Simulation summary

Task: estimate the r2SCAN+rVV10 result for C3H3BrN2O3 [No. 11] (biaxially strained by -0.5% in the (001) plane).
Answer: electron effective mass 3.90 electron masses

Q: What does r2SCAN meta-GGA give for MgTiO3 [No. 99] (remark: doubtful)?
A: The electron effective mass is 1.04 electron masses.

Q: What does DFT (PBEsol) give for CsCrSe2 [No. 166] (remark: doubtful)?
A: The electron effective mass is 0.50 electron masses.

Task: estimate the N12 result for Cu2BiAlSe4 [No. 121] (same cell size and shape as Cu2TlAlSe4).
Answer: electron effective mass 0.68 electron masses